Calculated properties

| Compound | Case | Method | Remark | Result |
|---|---|---|---|---|
| bare (110) face of NiAl | reaction MoF6 → MoF5* + F*, 0.92 nm² of surface per supercell | optB88-vdW//r²SCAN+rVV10 | not checked against measurements; other bonds change too | reaction energy (from the separated reactants to the adsorbed products, with the surface annealed) -3.31 eV |
| amorphous HfO$_{2}$ with 6.7×10¹⁴ OH/cm² | tris(cyclopentadienyl)lanthanum adsorbed on a full inhibitor layer of butanethiol (bound by BuSH + OH* → C4H9S* + H2O; 3.3 per nm²), less one molecule per cell,, 1.19 nm² of surface per supercell | HSE06-D3(BJ)//r²SCAN+rVV10 | not checked against measurements; one patch of a glass that a learned potential made | molecular adsorption energy (negative if bound) -1.56 eV |
| bare Cu(111) | reaction Ta(NtBu)(NMe2)3 → Ta(NtBu)(NMe2)2* + NMe2* (Ta(NtBu)(NMe2)3 = (tert-butylimido)tris(dimethylamido)tantalum) at a full inhibitor layer of butanethiol (bound by BuSH → C4H9S* + ½ H2; 6.1 per nm²), 1.48 nm² cell, gas at 10 Pa | transition-state theory on rev-vdW-DF2//r²SCAN+rVV10 | not checked against measurements; a higher saddle may lie on the way; a surface atom is drawn up, over an unknown barrier; from a constrained structure, not a true saddle; includes a rearrangement of the surface; with estimated vibrations | Arrhenius activation energy of the reaction from the adsorbed state (250 °C) 2.11 eV; log10 of the rate constant of the reaction from the adsorbed state in s⁻¹ (250 °C) -9.9; log10 of the forward rate per site in s⁻¹, ignoring the reverse reaction (250 °C) -21.6 |
| bare TiN(100) | reaction ZrCp(NMe2)3 → C11H22N3Zr* + H* (by C-H scission, with the H going to the surface's N; ZrCp(NMe2)3 = (cyclopentadienyl)tris(dimethylamido)zirconium), 1.16 nm² cell | RPBE//r²SCAN+rVV10 | not checked against measurements | reaction energy (from the separated reactants to the adsorbed products, with the surface annealed) 2.41 eV |